Simulation summary

Compound & Case & Theory & Remark & Free-surface segregation energy from an interstitial site in bulk CuAl2 (negative if bound) (solute on the CuAl2 fracture surface) [eV] \\
\hline
H interstitial at the metastable configuration of the coincidence-lattice interface between Al-terminated θ-CuAl2(001) and Ta-terminated WC-type TaN(0001) & Γ = 1/1.08 atoms/nm², 3:15 interface supercell, twisted by 15°, TaN lattice strained 0.1% and -3.7% & r2SCAN & not checked against measurements; an idealized interface, with no sites tried inside the TaN; the clean interface may be only metastable; the fracture surfaces are metastable; the host has moments that may be an artifact; the conductor would break within itself first & -0.91 \\